Calculated properties

We ran hybrid DFT (HSE06) on Mn<sub>2</sub>O<sub>3</sub> in R-3 and found that its calculated least direct gap is 2.55 eV and its density is 5.15 g/cm³. Experimentally, Mn2O3 (cubic, Ia-3) has a density of 4.81 g/cm³ (specific gravity). Experimentally, Mn2O3 (ζ, perovskite, P-1) has a band gap of 0.45 eV (direct).
When AlYCl6 in P312 is calculated with r2SCANh, the calculated least direct gap is 5.86 eV, the density is 2.42 g/cm³ and the energy above competing phases is 24 meV/atom.
We ran DFT (r2SCAN) on GaO<sub>9</sub>P<sub>3</sub> in Cc and found that its calculated least direct gap is 6.05 eV.
We ran r2SCAN+rVV10 on KSnAs in P63mc and found that its calculated least direct gap is 0.75 eV.
We ran hybrid DFT (HSE06) on Tl3AgSe2 in P21/m and found that its calculated least direct gap is 0.74 eV.
When O<sub>8</sub>PbSr<sub>2</sub>V<sub>2</sub> in R3m is calculated with hybrid DFT (HSE06), the calculated least direct gap is 4.93 eV.
When CrMnNaTe<sub>2</sub> in I-4m2 is calculated with hybrid DFT (HSE06), the calculated least direct gap is 1.24 eV.
We ran r2SCANh on OSSrZn in I2<sub>1</sub>2<sub>1</sub>2<sub>1</sub> and found that its calculated least direct gap is 3.50 eV, its density is 4.40 g/cm³ and its energy above competing phases is 252 meV/atom.
When Mo<sub>2</sub>Na<sub>5</sub>Sc<sub>3</sub>Te<sub>10</sub> in C2/m is calculated with DFT (r2SCAN), the calculated least direct gap is 1.13 eV.
When B<sub>2</sub>HgS<sub>4</sub> in Ama2 is calculated with hybrid DFT (HSE06), the calculated least direct gap is 1.54 eV.
We ran hybrid DFT (HSE06) on Cl<sub>6</sub>CuRb<sub>2</sub>Rh in Fm-3m and found that its calculated least direct gap is 2.05 eV.
We ran hybrid DFT (HSE06) on Cs2PoBr6 in Fm-3m and found that its calculated least direct gap is 3.44 eV.
We ran HSE06+D3 on O<sub>4</sub>Pb<sub>3</sub>Pd in P4mm and found that its calculated least direct gap is 1.92 eV, its density is 9.17 g/cm³ and its energy above competing phases is 79 meV/atom.
When RbHoO2 in R-3m is calculated with DFT (PBE) (remark: 4f levels left out), the calculated least direct gap is 3.68 eV.
We ran DFT (PBE) on O<sub>4</sub>WZn in P2/c and found that its calculated least direct gap is 2.92 eV.
When Os3As4Te2 in P21/c is calculated with r2SCAN+rVV10, the calculated least direct gap is 1.53 eV.
When Cs<sub>2</sub>P<sub>2</sub>S<sub>6</sub> in Immm is calculated with HSEsol, the calculated least direct gap is 2.95 eV, the density is 2.84 g/cm³ and the energy above competing phases is -66 meV/atom.
We ran hybrid DFT (HSE06) on half-Heusler TiNiSn in F-43m and found that its calculated least direct gap is 1.59 eV.
When BiHgTe<sub>3</sub>Tl in Cmcm is calculated with hybrid DFT (HSE06), the calculated least direct gap is 1.12 eV.
We ran hybrid DFT (HSE06) on LiNa<sub>2</sub>O<sub>4</sub>V in Pc and found that its calculated least direct gap is 5.69 eV.
When Cl<sub>3</sub>CrK in C2/c is calculated with r2SCAN+U, the calculated least direct gap is 0.65 eV.
We ran r2SCAN+U on Fe<sub>3</sub>O<sub>8</sub>W<sub>3</sub> in C2 and found that its calculated least direct gap is 1.61 eV.
We ran r2SCAN+rVV10 on Cl<sub>3</sub>CrCs in Pbcn and found that its calculated least direct gap is 1.13 eV.
When N<sub>2</sub>TiZn in P3m1 is calculated with hybrid DFT (HSE06), the calculated least direct gap is 2.54 eV, the density is 5.56 g/cm³ and the energy above competing phases is 49 meV/atom.